DFT results

r²SCAN+D4 predicts that Cu2PtBr6 (R-3) has a formation energy of -0.37 eV/atom.